Calculated properties

Compound  Space group  System  Functional  Remark  Result
rearranged bare β-Ga₂O₃(010) after HCl adsorption to a coverage of 15.3 nm⁻²  -  simulation cell with a 1.37 nm² cross-section parallel to the surface  r2SCAN+rVV10  a rebuilt layer, which a real surface needn't reach  mean Bader charge (added Cl bonded to 1 Ga) -0.61 e; mean Cl-Ga bond length (added Cl bonded to 1 Ga) 2.189 Å
a Ge dangling bond (backed by two Ge and one Si) near the interface of SiO2 on relaxed Si0.25Ge0.75(001)  -  0.5 Å into the Si0.25Ge0.75 from interface 2, total charge +1, reaction: Ge-H + H on an anion → bare Ge + H2  HISS  one path at one site in one model; the same calculation in HSE06 missed its lab check  forward barrier 0.53 eV; reverse barrier 0.24 eV; reaction energy (final less initial state) 0.29 eV
rs-GaN with 16.7 cation% Dy  -  zero external stress, random alloy modelled by one Ga₄₀Dy₈N₄₈ SQS  HSE06 on r2SCAN+rVV10 geometries  not checked against measurements; 4f levels left out  highest filled level relative to the wurtzite phase's (aligned at the anions) 0.60 eV; lowest empty level relative to the wurtzite phase's (aligned at the anions) -0.15 eV
the gas-phase ion-pair formation e⁻ + CH3CHF → CH3CH⁺ (rearranged) + F⁻ + e⁻  -  parent molecule: 1-fluoroethyl radical  ωB97M-V//ωB97X-D3(BJ)  not checked against measurements  thermochemical threshold energy at 0 K 9.09 eV
one Mo atom on free-standing monolayer 1H-MoS2 with one S vacancy in the upper face, at 4% biaxial tension  -  -  RPBE on r2SCAN+rVV10 geometries  the same calculation in r2SCAN+rVV10 missed its lab check  binding energy (at its deepest site, against the free atom, positive if bound) 3.69 eV; energy relative to an adatom on the pristine sheet (at its deepest site) -2.59 eV
the reaction Ru(C2H5)Cp(CO)2* → Ru(C2H5)(CO)2* + (Cp)* on Ru(0001)  -  -  r2SCAN+rVV10//rev-vdW-DF2  the same calculation in rev-vdW-DF2 missed its lab check; DFT didn't follow the whole path  activation barrier from the adsorbed reactant 0.60 eV; energy of the transition state relative to the gas-phase reactant -2.71 eV
HfZrO4  Pc  vacancy of O next to a vacancy of Zr, polar orthorhombic phase, Hf and Zr in alternate (001) planes, charge -1, spin 1/2, on the O site with 1 Hf and 2 Zr at a mean 2.11 Å, about C1 symmetry, nucleus: O with 2 Hf at 2.10 to 2.11 Å and 1 Zr at 2.11 Å, 2.7 Å from the atom with the most spin  PBEsol on HSE06 geometries  this charge is never the stable one  isotropic ¹⁷O hyperfine coupling a -5.05 MHz; axial ¹⁷O hyperfine coupling b (A∥ = a + 2b) -5.31 MHz; quadrupole coupling eQVzz/h of ¹⁷O 1.13 MHz; net spin on the atom (in its Voronoi cell) 0.032 electrons
Cl/NH-terminated β-Si₃N₄(0001) (6.0 Cl nm⁻², 6.0 NH nm⁻²)  -  reaction Cl* + BuSH → SBu* + HCl (BuSH = butanethiol), cell footprint 1.50 nm²  ωB97M-V//r2SCAN+rVV10  not checked against measurements  reaction energy (from the separated reactants to the adsorbed products) 0.00 eV; reaction energy (from the separated reactants to the separated products) 0.21 eV; desorption energy of the gaseous product 0.21 eV
H-terminated Ge(001)-(2×1)  -  reaction H* + H* → H2(g) (recombinative desorption) at the two atoms of one dimer (Ge-H and Si-H), cell cross-section 2.56 nm² parallel to the surface  r2SCAN+rVV10  not checked against measurements; other bonds change too; the surface rearranged as it relaxed  reaction energy (to the separated products) 1.75 eV; reaction energy (to the adsorbed products, before desorption) 1.71 eV; desorption energy of the gaseous product 0.05 eV
clean (110) surface of molybdenum  -  C atom (in C5H5; bonded to H and 2 C, and to Mo of the surface) of the adsorbed product of the step RuCp2 → Ru(C5H5)* + C5H5*, surface concentration Γ = 0.89 nm⁻²  r2SCAN ΔSCF on r2SCAN+rVV10 geometries  not checked against measurements; the product may have lower forms  core-level C 1s binding-energy shift (relative to C bonded to H, 2 C and Ru in gaseous RuCp2, after adding the adsorbate-free surface's work function) -1.40 eV; initial-state part of the C 1s shift (relative to C bonded to H, 2 C and Ru in gaseous RuCp2, after adding the adsorbate-free surface's work function) 1.25 eV; final-state (screening) part of the C 1s shift (relative to C bonded to H, 2 C and Ru in gaseous RuCp2, after adding the adsorbate-free surface's work function) -2.65 eV
an isolated pair of neutral Rh and Xe atoms  -  lowest electronic state found, the interaction energy over the bare nuclei's repulsion  scalar-relativistic r2SCAN  not checked against measurements  screening function (1.4 Å apart) 0.00191; screening function (1.5 Å apart) 0.00132; screening function (1.6 Å apart) 0.000913; screening function (1.8 Å apart) 0.000417; screening function (2 Å apart) 0.000157; screening function (2.2 Å apart) 4.03e-05
the gas-phase dissociative electron attachment e⁻ + GaMe2(OPh) → GaMe2⁻ + OPh  -  -  r2SCAN-D4//ωB97X-D3(BJ)  not checked against measurements  thermochemical threshold energy at 0 K 2.42 eV